DFT results

Zr$_3$SSe$_5$ (P3m1, trigonal), neutral O$_{i}$, vs. pure elements, 36 atoms/cell; r²SCAN+D3(BJ); formation enthalpy -1.5 eV
strontium silver copper phosphide (Sr$_2$AgCu$_3$P$_4$) (P-4m2, tetragonal), neutral Cu$_{P}$ (site 1 of 3), vs. pure elements, 30 atoms/cell; MACE-MPA-0 (machine-learned potential); formation enthalpy 0.4 eV
SrCa2TeO6 (R-3), neutral Sr vacancy, 40-atom cell, from the pure elements; DFT-LDA (remark: doubtful: it includes the strain energy of another functional's geometry); formation enthalpy 9.0 eV
triclinic Li₆CuB₄O₁₀ (No. 1), neutral O vacancy (site 8 of 10), relative to the pure elements, supercell of 42 atoms; DFT (PBEsol); formation enthalpy 5.9 eV
Y$_2$Ir$_4$GeSi$_3$ (P-4m2, tetragonal), neutral V$_{Ir}$ (site 1 of 3), vs. pure elements, 30 atoms/cell; r²SCAN+SOC (remark: doubtful: it includes the strain energy of another functional's geometry); formation enthalpy 2.5 eV
LaIrGe$_2$Si (I4mm, tetragonal), neutral Ge$_{Si}$, vs. pure elements, 25 atoms/cell; DFT (PBEsol); formation enthalpy 0.2 eV
calcium manganese oxide (Ca$_2$MnO$_4$) (Cmce, orthorhombic), neutral V$_{O}$ (6-fold site), vs. pure elements, 28 atoms/cell; DFT (PBEsol) (remark: not the ground state); formation enthalpy 4.3 eV
Cd$_4$Hg$_3$S$_6$Se (R3m, rhombohedral), neutral V$_{S}$ (site 1 of 6), vs. pure elements, 42 atoms/cell; DFT (PBEsol); formation enthalpy 2.8 eV